First-principles data

formula	space group	case	functional	remark	result
TiN (titanium(III) nitride)	Fm-3m	randomly distributed substitutional Cu on Ti sites, 12.0 defects per 100 lattice sites, i.e. 24% of the Ti sublattice, static lattice, directionally averaged	PBEsol + Kubo-Greenwood	-	residual resistivity 237 μΩ cm; residual resistivity per defect concentration 20 μΩ cm per % of sites
hydroxylated (111) surface of bixbyite Y2O3 with a bridging OH density of 3.1 nm⁻²	-	band of the skeletal bend at Mo bonded to Cl and three O (mixed with the skeletal bend at Y bonded to six O; Y-O stretch of O bonded to Mo and Y; 2 modes per cell) at the reacting site after the step O-H* + MoO2Cl2 → O-MoO2Cl* + HCl, supercell cross-section 1.9 nm²	rev-vdW-DF2	not checked against measurements; the product may have lower forms	infrared intensity (per cell, field normal to the surface) 1.2 km/mol
amorphous phase of In-Ga-Zn-O with 1:4:1 cation stoichiometry	-	In atom (bonded to 5 O; to 6 O without the defect; 3.58 Å from the defect) at interstitial H (charge +1; as a hydroxyl; nearest metals Ga at 2.4 Å, Ga at 2.4 Å, Ga at 2.7 Å, In at 3.1 Å and Ga at 3.1 Å)	DFT-r2SCAN	not checked against measurements; a learned potential made the glass; without the cell's charged background, about 0.2 eV higher per unit of positive charge; with the core hole its sign may differ	initial-state In 1s binding-energy shift (relative to its element's mean in the defect-free film) 0.46 eV; initial-state In 1s binding-energy shift (relative to the same atom without the defect) 0.40 eV
amorphous Si4O5N2	-	reaction Si-O + H2 → Si-H + H-O of one molecule with one Si-O bond, at one 1.62 Å bond picked as typical, with the attacked Si bonded to 3 O and 1 N, and the leaving O to 2 Si at an angle of 124° to the bond	r2SCAN on r2SCAN+rVV10 geometries	barely checked against measurements; a learned potential made the glass; probably about 0.2 eV too low, to judge by coupled cluster on molecules; the attacked bond doesn't fully break	transition-state energy (relative to the free gas and the empty glass) 2.67 eV; activation barrier (from the molecule's lowest state beside the bond) 2.63 eV
interstitial oxygen near the interface between SiO2 and Si(111)	-	interface 2, depth 5.6 Å (a-SiO2), coordinated by 2 Si at charge 0 and by 2 Si at charge -2, E_F = Si VBM, O2 reference molecules	HISS	one site in one model; the defect moves or rebonds away from this site; its depth differs with its charge; not checked against measurements	formation energy (charge -2) 1.99 eV
B1 magnesium monoxide	-	point defect Na_Mg, N↑ − N↓ equivalent to 1 μB at q = 0 and 0 μB at q = -1	DFT-HSE06	from an extrapolated curve; such barriers missed their lab check, and real ones can be far lower	classical capture barrier from the configuration-coordinate curves (hole capture at charge -1) 0.10 eV; Marcus capture barrier (hole capture at charge -1) 0.12 eV
hexagonal La2O3	P-3m1	Zr on La's site, charge -1	DFT-r2SCAN	such values missed their lab check	initial-state O 1s binding-energy shift from the perfect crystal (mean over 2 atoms 2.1 Å from the defect's centre, the lower in value of 2 sorts there) 0.18 eV; initial-state O 1s binding-energy shift from the perfect crystal (one atom 2.1 Å from the defect's centre, the higher in value of 2 sorts there) 0.29 eV; initial-state O 1s binding-energy shift from the perfect crystal (mean over 2 atoms 2.2 Å from the defect's centre) 0.00 eV; initial-state O 1s binding-energy shift from the perfect crystal (mean over 2 atoms 3.4 Å from the defect's centre) -0.27 eV
Re2 supported on trimethylsilylated α-cristobalite SiO2(101) with OSiMe3 and OH surface densities of 2.4 and 2.4 nm⁻², respectively	-	unreacted with the surface	rev-vdW-DF2	the same calculation in r2SCAN+rVV10 missed its lab check; may include a change of the surface itself; an atom lies within the surface; rests on an intact structure that is metastable against reacting with the surface	energy of the heaped or upright form less the flat-lying form -0.52 eV
addition Mo((CH3)3CN)2(N(CH3)2)2(g) + SiH4(g) → Mo((CH3)3CNH)((CH3)3CN)(N(CH3)2)2(SiH3)(g)	-	-	ωB97X-D3(BJ)	-	H-Si distance (broken bond, in the product) 2.43 Å; H-Si Mayer bond order (broken bond, in the product) 0.00; Mo-Si distance (new bond in the product) 2.51 Å; Mo-Si Mayer bond order (new bond in the product) 0.93; H-N distance (new bond in the product) 1.01 Å; H-N Mayer bond order (new bond in the product) 0.94
gaseous Sc(NEtMe)2(OH)	-	name: bis(ethylmethylamido)(hydroxo)scandium	ωB97M-V//ωB97X-D3(BJ)	-	Sc 4s share of the extra electron's orbital in the relaxed anion 36 %; Sc 3d share of the extra electron's orbital in the relaxed anion 31 %; share of the extra electron's orbital in the relaxed anion that lies outside the free atoms' occupied shells 28 %; root-mean-square radius of the extra electron's orbital in the relaxed anion 2.6 Å
Ta_4 on β-Si3N4(10-10) (4.5 NH2 nm⁻² and 4.5 NH nm⁻²)	-	unreacted with the surface	rev-vdW-DF2	the same calculation in r2SCAN+rVV10 missed its lab check; may include a change of the surface itself; rests on an intact structure that is metastable against reacting with the surface; the flat form isn't level	energy of the heaped or upright form less the flat-lying form -1.35 eV
gas-phase dissociative electron attachment e⁻ + As(NHMe)3 → As(NHMe)2⁻ + NHMe	-	-	PBE0-D3(BJ)//ωB97X-D3(BJ)	not checked against measurements	thermochemical threshold energy at 0 K 1.91 eV